According to HSE06 on r²SCAN geometries, an O atom (bonded to 4 In at 2.06 to 2.38 Å) in In-Ga-Zn oxide (amorphous, 10:1:1 metal atomic ratio) (pristine structure from quench run 6) (remark: such values missed their lab check; a learned potential made the glass) has a NQCC C_Q for ¹⁷O of 3.38 MHz. According to HSE06 ΔSCF on r²SCAN+rVV10 geometries, a surface Hf atom (bonded to 5 O, and to F and Xe of the adsorbate; 1.0 Å below the adsorbate-free surface's top heavy atom) beside reacted XeF2 (split into Xe (on Hf) and 2 × F (on Hf)) on clean (001) face of HfO2 in the monoclinic phase (at a coverage of 0.95/nm²) (remark: its lab check passed, but had no case like this; the surface is metastable, as it has a lower form; its calibration, in a metal, may not carry over; other products may be lower; less sure for a transition metal in a compound) has an E_B(Hf 4f7/2) (adsorbate-free surface E_vac = 0, calibrated to one experimental line) of 22.37 eV. According to LAK on r²SCAN geometries, an In atom (bonded to 5 O; 3.13 Å from the defect) at an O vacancy (charge +2; the missing O was bonded to 3 Ga; nearest metals Ga at 1.8 Å, Ga at 2.1 Å, Ga at 2.8 Å, In at 3.1 Å and Ga at 3.5 Å) in amorphous InGaO_x (In/Ga = 1/2) (remark: such values missed their lab check, which had only other elements; a learned potential made the glass) has a QCC C_Q for In-115 of 336 MHz. At the DD-PBE0 on HSE06 geometries level, C on N's site next to Mg on B's site in h-BN (space group P63/mmc) (at the measured lattice, charge +1, spin 1/2, about Cs symmetry, nucleus: N with 3 B at 1.44 to 1.45 Å, 2.45 Å from the atom with the most spin, mean of 2 alike, the lower in isotropic coupling's size of 2 such) shows an isotropic part of the nitrogen-14 hyperfine tensor of 6.02 MHz, a ¹⁴N anisotropic hyperfine constant b (A∥ = a + 2b) of 1.84 MHz, a C_Q(¹⁴N) of -0.16 MHz and an atomic spin population (Voronoi partitioning) of 0.028 electrons. At the r²SCAN+rVV10 on rev-vdW-DF2 geometries level, an ordered monolayer of the carboxylic acid C5H10O2 (R-COOH → RCOO* + ½ H2, R = butyl) on pristine Pt(111) (remark: this kind of calculation missed its lab check) shows a molecular areal density of lowest energy per molecule (candidates 3.75, 4.28 and 5) of 4.28 molecules/nm². At the r²SCAN ΔSCF on r²SCAN+rVV10 geometries level, a surface O atom (bonded to O and 2 In; 0.2 Å below the adsorbate-free surface's top heavy atom) beside reacted F2 (split into 2 × F (on In)) on bare bixbyite In2O3(111) (coverage 0.56 per nm²) (remark: its lab check passed, but had no case like this; other products may be lower; less sure, as electrons probably drifted into a level that the hole pulls down) shows an E_B(O 1s) (adsorbate-free surface E_vac = 0, calibrated to one experimental line) of 537.04 eV, an O 1s core-level shift with respect to the substrate line of 2.10 eV and a final-state relaxation term in BE(O 1s) − BE(substrate O 1s) of 0.42 eV. At the hybrid DFT (HSE06) level, interstitial O in amorphous In-Ga oxide (In:Ga = 2:1) (at a site where it rests at charge 0 as a peroxide ion, with O bonded to Ga at 2.14 Å, In at 2.24 Å, In at 2.44 Å, and O bonded to Ga at 2.05 Å, In at 2.23 Å, In at 2.40 Å, In at 2.63 Å, Fermi level at the conduction band minimum, against ½O2) (remark: a learned potential made the glass; not checked against measurements, and a related check on crystals missed; one site in one model) shows a formation energy at charge -2 of -1.32 eV. According to detailed balance with unit sticking on r²SCAN+rVV10//rev-vdW-DF2, NO adsorbed on the Hf/N-terminated HfN(100) surface (remark: the same calculation in rev-vdW-DF2 missed its lab check on binding energies) has a log10(k_d/s⁻¹) for desorption at 200 °C of -18.0, a log10(k_d/s⁻¹) for desorption at 300 °C of -11.9 and a log10(k_d/s⁻¹) for desorption at 400 °C of -7.7. According to harmonic transition-state theory on RPBE//rev-vdW-DF2, HCOOH(ads) → COOH(ads) + H(ads) on Mo(110) at a CH2CHCHCH2 precoverage of 1.8 nm⁻² (supercell area of 1.12 nm²) (remark: the layer has a lower arrangement that the search missed; the barrier may be too high, as the path starts above the reactants' lowest state; any barrier to entering the layer is left out) has a log10 γ (reaction probability per gas-phase collision with the surface, no blocking by the layer, 300 °C) of -0.6. At the DFT (r2SCAN) level, ZnS (space group P63mc) (wurtzite structure, in tension along [10-10], other stresses relaxed) shows a d(Zn–S) of the most stretched bond at tensile strain ε = 12.5% of 2.492 Å, a d(Zn–S) of the most stretched bond at tensile strain ε = 15% of 2.554 Å, a d(Zn–S) of the most stretched bond at tensile strain ε = 15.4% of 2.573 Å, a d(Zn–S) of the most stretched bond at tensile strain ε = 15.8% of 2.592 Å, a d(Zn–S) of the most stretched bond at tensile strain ε = 17.5% of 2.676 Å and a d(Zn–S) of the most stretched bond at tensile strain ε = 20% of 3.053 Å. According to r²SCAN+rVV10, a 5-atom Re cluster on CH3-terminated Si(111), with one CH3 per top-layer Si atom (most stable structure that is 3D or stands on the surface) has a smallest Re-Re separation within the cluster of 2.27 Å, a d_min to surface H of 2.04 Å, a Bader net charge on the supported cluster (positive = electron-deficient) of 0.22 e, a cluster-projected net spin moment, Hirshfeld scheme of 3.1 μB and a binding energy of the cluster to the surface, relative to the free cluster in the same frozen geometry (positive if bound) of 1.31 eV. At the RPBE level, an isolated Fe adatom at the B-type step (triangular microfacet) on Pd(111) (remark: the same calculation in r2SCAN+rVV10 missed its lab check on barriers; the adatom is metastable, as it's lower once it enters or rearranges the surface; the slab's magnetism may be an artefact) shows an upper-terrace surface diffusion activation energy, hop mechanism of 0.120 eV, an E_a for hopping along the step foot of 0.318 eV, an activation energy for hopping down over the step edge, starting at the upper edge of 0.707 eV, an Ehrlich–Schwöbel barrier via hopping (saddle-point energy at the step minus that on the terrace) of 0.619 eV, an E_a for step descent by exchange (initial state at the upper step edge) of 0.068 eV and an Ehrlich-Schwoebel (ES) barrier, exchange mechanism, as descent saddle minus terrace saddle of -0.021 eV.